Pd8Sn (I4/mmm) | SevenNet-l3i5 (machine-learned potential) (remark: without LO-TO splitting) | top zone-centre optical mode 167 cm-1
Ti3AlO (No. 63) | SevenNet-l3i5 (machine-learned potential) (remark: without LO-TO splitting) | top zone-centre optical mode 433 cm-1